When ordered Ba0.5Sr0.5HfO3 [P4/mmm, tetragonal] (on the lattice of BaSrTi2O6) is calculated with GGA-PBE, the mean nearest-neighbor separation is 2.156 Å and the ⟨d$_{NN}$⟩ (Hf site, 6-fold coordination) is 1.994 Å.